Calculated properties

[rigid-ion Morse (force field)] GeO6SiSr2 [P2_1, no. 4]: volume = 15.5 Å³/atom
[DFT (PBEsol)] In2Ga4As3Sb3 [P3m1] (remark: without LO-TO splitting): top zone-centre optical mode = 249 cm-1
[r2SCAN meta-GGA] AgCuGa2S3Te [Cm, no. 8]: electron effective mass = 0.14 m_0
[PET-OMat-S (machine-learned potential)] As4Mo2TaW [Amm2, no. 38]: volume = 16.7 Å³/atom
[r2SCAN meta-GGA] AgCaMgY [F-43m, no. 216]: density of electronic states g(E) within roughly 0.2 eV on either side of the Fermi level = 0.741 states/eV per atom, mean carrier speed at the Fermi energy = 4.523 10⁵ m/s, shear modulus (VRH average) = 19.75 GPa, VRH-averaged elastic modulus E = 51.36 GPa, elastic tensor component C11 = 58.99 GPa, elastic tensor component C12 = 34.86 GPa
[DFT (PBEsol)] Cd2S2Se3Zn3 [Imm2, no. 44], uniaxial [010] strain of -2.25% (remark: doubtful): direction-averaged optical dielectric constant = 7.189, orientationally averaged refractive index in the long-wavelength limit = 2.681
[DFT (PBEsol)] Li2InAlTe4 [I-4]: volume = 30.9 Å³/atom
[SCAN+rVV10] Cd3HgTe4 [Amm2, no. 38]: formation energy referenced to the P42/mnm phases of CdTe and HgTe = 4.647 meV/atom
[HSE06 hybrid DFT] Mg2Pt3Si [R-3m, no. 166]: density of electronic states g(E) within roughly 0.2 eV on either side of the Fermi level = 0.148 states/eV per atom
[HISS+SOC] MgPtSc [P2_1/m, no. 11]: calculated VBM–CBM gap = 0.00 eV
[HSE06 hybrid DFT] NbTaTi [I4mm, no. 107]: bulk modulus B = 151 GPa
[DFT (PBEsol)] Al4P5Sc [I-4, no. 82]: lowest zone-center optical phonon frequency (negative if imaginary) = 123.7 cm-1, direction-averaged optical dielectric constant = 8.870, orientationally averaged refractive index in the long-wavelength limit = 2.978